Compound, Symmetry, System, Method, Remark, Result
gaseous YH3⁻, -, "doublet, anion of: yttrium trihydride", ωB97X-D3(BJ), -, ZPVE 0.322 eV
gaseous GaOCl, -, name: chlorooxogallium, binary-encounter-Bethe (BEB) theory on Hartree-Fock orbitals with an ωB97M-V threshold, not checked against measurements, 100 eV total electron ionisation (EI) cross-section 7.32 Å²; 200 eV total electron ionisation (EI) cross-section 6.10 Å²; 500 eV total electron ionisation (EI) cross-section 3.84 Å²; 1000 eV total electron ionisation (EI) cross-section 2.43 Å²
m-hafnium oxide, -, "pair made of a Zr-for-Hf substitution and an O-site vacancy, O site in a shell of 4 Hf, mean radius 2.20 Å, charge states +1 and 0 with net moments of 1 μB and 0 μB respectively, the +1 state being metastable", HISS, "such barriers missed their lab check, and real ones can be far lower", "classical electron capture barrier at charge +1 from the configuration coordinate diagram 0.41 eV; ΔEb for e⁻ capture (Marcus), initial charge state +1 0.38 eV"
the aqueous cleavage of the Sn-O bond of Sn(OH)3-OSn(OH)3 (a cluster model of SnO2) by F⁻, -, "3 further explicit waters, etchant at 1 mol/L, a second alternative to the lowest path found, a path on which the metal first binds the new group", ωB97M-V/SMD//B3LYP-D4, "this method missed its lab check; the metal has fewer neighbors than in many solids, so may react far more easily than its film; the metal may hold too few waters; ωB97M-V's barriers on metals are below measured ones; forms with a further bridge, which can be much lower, were left out", activation free energy at 25 °C (largest rise from the reactants or any earlier minimum) 53.2 kJ/mol
SiHI adsorbed on Si/Ti-terminated C54-TiSi2(131) (axes a < b < c), -, -, rev-vdW-DF2, -, shortest Si_ads–Si_surf distance 2.35 Å; closest Si(ads)–Ti(surf) contact 2.64 Å; closest H(ads)–Ti(surf) contact 2.13 Å; closest I(ads)–Ti(surf) contact 2.83 Å; Si-H bond length of the adsorbed species 1.60 Å; Si-I bond length of the adsorbed species 2.73 Å
B3-type ZnO with Ca at 50% cation-site occupancy, -, "σ = 0, single SQS configuration, Zn24Ca24O48", HSE06 on r2SCAN+rVV10 geometries, this method missed its lab check, calculated band gap Eg (counting any defect levels) 3.61 eV
gaseous Zn(NiPr2), -, name: (diisopropylamido)zinc, PBE0-D3(BJ)//ωB97X-D3(BJ), not checked against measurements; a ground state's spin is unsure; the ion is at best metastable, adiabatic ionisation energy 6.81 eV
gas-phase ion-pair formation e⁻ + BCl2(OMe) → BCl2⁺ + OCH3⁻ + e⁻, -, -, ωB97M-V//ωB97X-D3(BJ), not checked against measurements, 0 K thermochemical limit for the reaction 11.60 eV
"initially bare amorphous InGaZnO4, after adsorbing 12.0 HBr per nm²", -, "removal of one surface atom as ZnBr2(g), 1.16 nm² cell", rev-vdW-DF2//r2SCAN+rVV10, "not checked against measurements; a rebuilt layer, which a real surface needn't reach; an upper bound; one patch of a glass that a learned potential made", "energy of removal at the most favourable site found, using surface ligands where any are needed 1.33 eV"
"In-Ga-Zn oxide (amorphous, 2:1:2 metal atomic ratio)", -, "O atom (bonded to 2 In and 2 Zn; 2.72 Å from the defect) at an O vacancy holding one H (charge -1; as H on metal; the missing O was bonded to 3 In; nearest metals In at 2.1 Å, In at 2.1 Å, In at 2.2 Å, Ga at 3.3 Å and In at 3.3 Å)", r²SCAN, "such values missed their lab check; a learned potential made the glass; metals trap two of the electrons, and in HSE06 such forms are almost never as stable as charge +1", oxygen-17 quadrupolar coupling C_Q 1.67 MHz; EFG tensor asymmetry 0.45
a free-standing (111) film of 5 cation layers cut from polar orthorhombic (Pca21) Hf0.5Zr0.5O2, -, "polar axis c, Hf and Zr in alternate planes, with 1 × (3 O replaced by 2 N) on each face per 45 Å² cell", r2SCAN+rVV10, not checked against measurements, average bond length of 4-fold coordinated O at the negative polar surface 2.16 Å; average Bader charge of O bonded to 4 cations at the negative polar face -1.35 e
hydrogen-covered silicon (001) 2×1 surface, -, "reaction GaCl3(g) + H* → GaCl2* + HCl(g) (exchange with a surface group; the two bonds swap partners) at a surface Si atom, 2.36 nm² supercell", HSE06-D3(BJ)//r2SCAN+rVV10, not checked against measurements, "ΔE‡ (from the adsorbed state) 1.20 eV; transition state energy with respect to the isolated reactants 0.40 eV; reverse reaction barrier relative to the adsorbed product state 0.81 eV; Ea,overall incl. desorption (largest energy increase from any state to a later one) 1.20 eV"
the gas-phase dissociative ionization e⁻ + GeH2(thf) → GeH(thf) + H⁺ + 2 e⁻, -, thf: tetrahydrofuran, ωB97M-V//ωB97X-D3(BJ), not checked against measurements, 0 K thermochemical limit for the reaction 16.46 eV
gas-phase dissociative electron attachment e⁻ + Ni(OH)(acac) → Ni(OH)⁻ + acac, -, acac: acetylacetonato, B2GP-PLYP-D3(BJ)//ωB97X-D3(BJ), not checked against measurements; a ground state's spin is unsure, 0 K thermochemical limit for the reaction 3.52 eV
"dried amorphous SiO2, with strained, exposed Si and 1.4 free OH per nm²", -, "N atom (bonded to 3 H, and to Si of the surface) of intact adsorbed NH3, coverage 0.69 per nm²", PBEsol ΔSCF on r2SCAN+rVV10 geometries, "not checked against measurements; one small patch, and a learned potential made the glass; the surface is metastable, as it has a lower form", "N 1s XPS peak shift in binding energy, referenced to N with 3 bonded H neighbours in NH3 vapour 2.78 eV"
exchange reaction Ga(C2H5)3(g) + SiH2Cl2(g) → Ga(C2H5)2Cl(g) + SiH2ClCH2CH3(g), -, -, ωB97X-D3(BJ), -, "interatomic distance R(Ga-Cl) of the newly created bond in the first product 2.17 Å; Ga-Cl Mayer BO (bond formed, product 1) 1.03; q_Hirshfeld(Ga) in product 1 0.51 e; Si–C internuclear separation for the new bond in the second-listed product 1.86 Å; Mayer bond order of the new Si-C bond in the second product 1.08; q_Hirshfeld(Si) in product 2 0.34 e"
"surface reaction AlHI2_ads → AlHI_ads + I_ads on IrAl(110), Al/Ir termination", -, -, harmonic transition-state theory on optB88-vdW//rev-vdW-DF2, "the same calculation in rev-vdW-DF2 missed its lab check on barriers; a bond is so stretched that an adsorbate may be little more than its pieces; the barrier may be too low, as DFT didn't follow the whole path", "base-10 logarithm of the forward reaction rate constant in s⁻¹ at 200 °C 9.4; base-10 logarithm of the forward reaction rate constant in s⁻¹ at 300 °C 9.9; base-10 logarithm of the forward reaction rate constant in s⁻¹ at 400 °C 10.3; log10(k_rev/s⁻¹) at 300 °C, per site at unit coverages 6.8"
reaction of [Sn(H2O)5]²⁺ with C6H4N3⁻ in water to give [Sn(C6H5N3)(OH)(H2O)2]⁺ and 2 H2O, -, "ligand, in any protonation state: benzotriazole", r2SCAN-D4/SMD//B3LYP-D4 with 12 explicit outer waters, the same calculation in ωB97M-V/SMD missed its lab check; the method's mean absolute error on like measurements is 1.9 log units, log10 of the complex formation constant at 25 °C 2.4
wurtzite Al0.75Sc0.25N with 2.08% Lu on the cation sublattice, -, "σ = 0, single SQS configuration, Al35Sc12LuN48", r²SCAN, the same calculation in HSE06 missed its lab check, calculated band gap Eg (counting any defect levels) 3.95 eV
gas-phase dissociative electron attachment e⁻ + MgH(tBu) → MgH + tBu⁻, -, -, B2GP-PLYP-D3(BJ)//ωB97X-D3(BJ), not checked against measurements, 0 K thermochemical limit for the reaction 2.15 eV
"antipolar orthorhombic ZrO2 (space group Pbca) in which gadolinium and gallium substitute for 6.25% and 6.25% of the cations, respectively, and 3.12% of the oxygen sites are left empty to compensate", -, "σ = 0, single SQS configuration, Zr28Gd2Ga2O62", PBEsol, not checked against measurements, minimum pseudocubic lattice parameter 5.057 Å; middle pseudocubic lattice parameter 5.104 Å; pseudocubic long-axis length 5.203 Å
M-phase (P21/c) ZrO2 (010) film with 6 layers of metal ions and vacuum on both sides, -, after adsorption of 4 H2O per 27 Å² on each of the two surfaces, r2SCAN+rVV10, not checked against measurements, "distance between cation planes 1 and 2, counting inward from the surface (average of top and bottom faces) 2.626 Å; distance between cation planes 2 and 3, counting inward from the surface (average of top and bottom faces) 2.619 Å; distance between cation planes 3 and 4, counting inward from the surface (average of top and bottom faces) 2.617 Å"
gas-phase reaction ZrF4(SMe2) → ZrF4 + Me2S, -, -, a collision-limit estimate on CCSD(T)//PBE0-D3(BJ), not checked against measurements, "maximum possible log10 k∞ at 200 °C, k∞ in s⁻¹ 9.6; maximum possible log10 k∞ at 300 °C, k∞ in s⁻¹ 11.0; maximum possible log10 k∞ at 400 °C, k∞ in s⁻¹ 11.9"
4H-SiC, P63mc, "interstitial Si, in its lowest form at each charge", HSE06, not checked against measurements, "relaxation volume in charge state +2 with the Fermi level at the valence band maximum 11.4 Å3; relaxation volume for q = +2, EF at the CBM 12.2 Å3; strain derivative of the defect formation energy, dE_f/dε, for biaxial tension in the (001) plane, q = +2, EF at the VBM -287 meV/%; rate of change of formation energy with axial tensile strain, stress applied along [100] only, charge +2, electron chemical potential at the valence band maximum -114 meV/%"